DFT results

Calculations on the surface reaction MoF6_ads → MoF5_ads + F_ads on Mo(110) with 7.1 × 10¹⁴ cm⁻² of preadsorbed F (1.12 nm² surface supercell) with harmonic transition-state theory on rev-vdW-DF2 (remark: this method missed its lab check on clean surfaces' barriers; the layer rearranges into a higher form than its reference, and a lower one may exist; an adsorbed state may be short-lived; no saddle, as the path falls straight to the products; further bonds break past the saddle) yield a log10(kf/s⁻¹) at 200 °C of 11.0, a log10(kf/s⁻¹) at 300 °C of 11.0 and a log10(kf/s⁻¹) at 400 °C of 10.9. Calculations on CH3NH_ads → CH3N_ads + H_ads on aluminum-terminated theta-phase CuAl2(001) with harmonic transition-state theory on rev-vdW-DF2 (remark: this method missed its lab check on barriers) yield a log10(kf/s⁻¹) at 200 °C of 3.3, a log10(kf/s⁻¹) at 300 °C of 5.2, a log10(kf/s⁻¹) at 400 °C of 6.4 and a lg(k_rev/s⁻¹) at 300 °C, site-normalised, unit coverages of 2.0. Calculations on *CHC(C)O → *CC(C)O + *H over Ru(10-15) with harmonic transition-state theory on optB88-vdW//rev-vdW-DF2 (remark: the same calculation in rev-vdW-DF2 missed its lab check on barriers) yield a log10(kf/s⁻¹) at 200 °C of 6.9, a log10(kf/s⁻¹) at 300 °C of 8.1, a log10(kf/s⁻¹) at 400 °C of 8.9 and a lg(k_rev/s⁻¹) at 300 °C, site-normalised, unit coverages of 7.7. Calculations on *OBO → *BO + *O over Ir(211) with harmonic transition-state theory on r²SCAN+rVV10//rev-vdW-DF2 (remark: the same calculation in rev-vdW-DF2 missed its lab check on barriers; the barrier may be too low, as DFT didn't follow the whole path) yield a log10(kf/s⁻¹) at 200 °C of 1.2, a log10(kf/s⁻¹) at 300 °C of 3.2, a log10(kf/s⁻¹) at 400 °C of 4.5 and a lg(k_rev/s⁻¹) at 300 °C, site-normalised, unit coverages of 5.0. With harmonic transition-state theory on optB88-vdW//rev-vdW-DF2, we obtain for bond cleavage in MoO2Cl2* forming MoO2Cl* + Cl* on Si-terminated tetragonal MoSi2(112) after preadsorption of 4.8 Cl atoms nm⁻² (1.24 nm² surface supercell) (remark: the same calculation in rev-vdW-DF2 missed its lab check on clean surfaces' barriers; the surface itself rearranges; the layer rearranges into a higher form than its reference, and a lower one may exist; may be too fast, as any rise to the separated fragments isn't counted) a log10(kf/s⁻¹) at 200 °C of 9.8, a log10(kf/s⁻¹) at 300 °C of 10.3, a log10(kf/s⁻¹) at 400 °C of 10.7 and a base-10 logarithm of the reaction probability per incident gas molecule at 300 °C, if not blocked by the layer of 0.0. With harmonic transition-state theory on r²SCAN+rVV10//rev-vdW-DF2, we obtain for the reaction Al(CH3CH(CH2)CH3)(acac)* → Al(CH3CH(CH2)CH3)* + acac* on Al/Co-terminated CoAl(110) (acac: acetylacetonate) (remark: the same calculation in rev-vdW-DF2 missed its lab check on barriers; the program warned about an electronic state; the saddle has no imaginary mode on a rigid slab; DFT didn't follow the whole path; the slab's lower magnetic state isn't used) a log10(kf/s⁻¹) at 200 °C of 4.4, a log10(kf/s⁻¹) at 300 °C of 6.1 and a log10(kf/s⁻¹) at 400 °C of 7.2. Calculations on SiFI* → SiI* + F* on the Si-terminated CoSi2(111) surface with harmonic transition-state theory on r²SCAN+rVV10//rev-vdW-DF2 (remark: the same calculation in rev-vdW-DF2 missed its lab check on barriers) yield a log10(kf/s⁻¹) at 200 °C of 2.9, a log10(kf/s⁻¹) at 300 °C of 4.7, a log10(kf/s⁻¹) at 400 °C of 5.9 and a lg(k_rev/s⁻¹) at 300 °C, site-normalised, unit coverages of 4.3. Calculations on the elementary step AlCl2* → AlCl* + Cl* at the Al/Rh-terminated (110) surface of RhAl with harmonic transition-state theory on r²SCAN+rVV10//rev-vdW-DF2 (remark: the same calculation in rev-vdW-DF2 missed its lab check on barriers) yield a log10(kf/s⁻¹) at 200 °C of 11.7, a log10(kf/s⁻¹) at 300 °C of 11.9, a log10(kf/s⁻¹) at 400 °C of 12.0 and a lg(k_rev/s⁻¹) at 300 °C, site-normalised, unit coverages of 10.4. Calculations on ligand dissociation (Al(N(CH3)2)3Br* → Al(N(CH3)2)2Br* + N(CH3)2*) on the Al termination of Al3Ta(110) with harmonic transition-state theory on optB88-vdW//rev-vdW-DF2 (remark: the same calculation in rev-vdW-DF2 missed its lab check on barriers; the barrier may be too low, as DFT didn't follow the whole path) yield a log10(kf/s⁻¹) at 200 °C of 9.8, a log10(kf/s⁻¹) at 300 °C of 10.4, a log10(kf/s⁻¹) at 400 °C of 10.7 and a lg(k_rev/s⁻¹) at 300 °C, site-normalised, unit coverages of 1.0. Calculations on the reaction CH3CO* → CH3C* + O* on Rh(111) with harmonic transition-state theory on rev-vdW-DF2 (remark: this method missed its lab check on barriers) yield a log10(kf/s⁻¹) at 200 °C of -1.0, a log10(kf/s⁻¹) at 300 °C of 1.3, a log10(kf/s⁻¹) at 400 °C of 3.0 and a lg(k_rev/s⁻¹) at 300 °C, site-normalised, unit coverages of -1.6. Calculations on the reaction cyclo[CH2CH2CH2CHCH]* → cyclo[CH2CH2CHCHCH]* + H* on Si-terminated C49-TiSi2(021) (axes a < c < b) with harmonic transition-state theory on RPBE//rev-vdW-DF2 yield a log10(kf/s⁻¹) at 200 °C of 1.1, a log10(kf/s⁻¹) at 300 °C of 3.2, a log10(kf/s⁻¹) at 400 °C of 4.8, a lg(k_rev/s⁻¹) at 300 °C, site-normalised, unit coverages of 6.7 and a log10 of the probability of reaction per surface impingement from the gas at 300 °C of -13.0. Calculations on the elementary step CNH2* → CNH* + H* at the Al/Sc-terminated (111) surface of Al3Sc with harmonic transition-state theory on optB88-vdW//rev-vdW-DF2 (remark: the same calculation in rev-vdW-DF2 missed its lab check on barriers) yield a log10(kf/s⁻¹) at 200 °C of 3.2, a log10(kf/s⁻¹) at 300 °C of 5.0, a log10(kf/s⁻¹) at 400 °C of 6.3 and a lg(k_rev/s⁻¹) at 300 °C, site-normalised, unit coverages of 2.1.